DFT results

According to r2SCAN+SOC, an ordered Ta0.5Nb0.5W(110) slab [No. 225] (4.5 Å thick) has a density of states within about 0.2 eV of the Fermi energy of 1.247 states/eV per atom.
According to DFT-LDA, a NiHfGe(010) slab [No. 62] (5.7 Å thick) has a density of states within about 0.2 eV of the Fermi energy of 0.909 states/eV per atom.
At the rMS-RPBEl level, CoSnGe [No. 216] shows a density of states within about 0.2 eV of the Fermi energy of 0.517 states/eV per atom and an average Fermi velocity of 5.778 10⁵ m/s.
According to HSE06 hybrid DFT, the (110) surface of TaNb2Al [P4/mmm] (4.8 Å film) has a density of states within about 0.2 eV of the Fermi energy of 0.790 states/eV per atom.